ordered In$_{0.125}$Ga$_{0.625}$Al$_{0.25}$N (I$\bar{4}$m2, #119), ε$_{biax}$ = +1% in the (001) plane, all other strains zero by MACE-MPA-0+D3(BJ) (machine-learned potential) => energy relative to the unstrained cell 2.585 meV/atom, mean in-plane stress, positive in tension 3.568 GPa
ordered Hg$_{0.5}$Zn$_{0.5}$Se$_{0.5}$Te$_{0.5}$ (R3m, #160), (10$\bar{1}$0) biaxial strain, ε = -1% by PBEsol => energy relative to the unstrained cell 1.308 meV/atom, mean in-plane stress, positive in tension -0.728 GPa
luzonite-type In$_{0.75}$Ga$_{0.25}$As (P$\bar{4}$3m, #215), -4.5% uniaxial strain parallel to [110] by LDA => energy relative to the unstrained cell 13.98 meV/atom, uniaxial stress, positive in tension -3.962 GPa
ScCu$_{2}$InO$_{4}$ (C2/m, #12), (010) biaxial strain, ε = -4.5% by LDA => energy relative to the unstrained cell 53.39 meV/atom, mean in-plane stress, positive in tension -15.02 GPa
Tl$_{2}$O, ultrathin sheet, in-plane ε$_{xx}$ = ε$_{yy}$ = +1.5% by PBE+SOC => energy relative to the unstrained cell 2.079 meV/atom, mean in-plane stress, positive in tension 0.562 N/m
rutile TiO$_{2}$ (P4$_{2}$/mnm, #136), +5.4% [110]/[001] shear strain by PET-OMAD-S+D3(BJ) (machine-learned potential) => energy relative to the unstrained cell 10.92 meV/atom, shear stress 6.382 GPa
ordered Zr$_{0.4}$Ti$_{0.6}$N (R$\bar{3}$m, #166), -1% uniaxial strain parallel to [1$\bar{1}$00] by PET-OMat-S (machine-learned potential) => energy relative to the unstrained cell 1.074 meV/atom, uniaxial stress, positive in tension -3.209 GPa
cubic BaSnO3 (Pm-3m), -0.5% uniaxial strain along [001] by rigid-ion Morse (force field) => energy relative to the unstrained cell 0.240 meV/atom, uniaxial stress, positive in tension -1.100 GPa
CuAu-ordered GaP$_{0.5}$As$_{0.5}$, (100) biaxial strain, ε = +1% by PET-OMAD-S (machine-learned potential) => energy relative to the unstrained cell 1.960 meV/atom, mean in-plane stress, positive in tension 1.463 GPa
Bi$_{2}$Te$_{3}$, ultrathin sheet, in-plane ε$_{xx}$ = ε$_{yy}$ = +0.5% by PBEsol => energy relative to the unstrained cell 0.339 meV/atom, mean in-plane stress, positive in tension 0.351 N/m
InGa$_{2}$As$_{2}$Sb (Imm2, #44), ε$_{biax}$ = +2% in the (001) plane, all other strains zero by PET-OMat-S (machine-learned potential) => energy relative to the unstrained cell 7.290 meV/atom, mean in-plane stress, positive in tension 2.035 GPa
TiSnS$_{4}$ (Imma, #74), (001) biaxial strain, ε = -1.5% by PBEsol => energy relative to the unstrained cell 2.306 meV/atom, mean in-plane stress, positive in tension -1.190 GPa
Al$_{2}$NP (P3m1, #156), (11$\bar{2}$0) biaxial strain, ε = -2% by PET-OMAD-S (machine-learned potential) => energy relative to the unstrained cell 8.229 meV/atom, mean in-plane stress, positive in tension -4.502 GPa
ordered In$_{0.5}$Ga$_{0.5}$Se$_{0.5}$Te$_{0.5}$ (R3m, #160), (0001) biaxial strain, ε = -3% by LDA => energy relative to the unstrained cell 15.29 meV/atom, mean in-plane stress, positive in tension -3.034 GPa
ordered Hf$_{0.5}$Zr$_{0.5}$O$_{2}$ (Cmmm, #65), (001) biaxial strain, ε = -1% by SevenNet-l3i5 (machine-learned potential) => energy relative to the unstrained cell 2.665 meV/atom, mean in-plane stress, positive in tension -3.304 GPa
Pt2GeSi (Pmn21), +0.5% biaxial strain in the (010) plane by PET-OMat-S (machine-learned potential) => energy relative to the unstrained cell 0.432 meV/atom, mean in-plane stress, positive in tension 0.840 GPa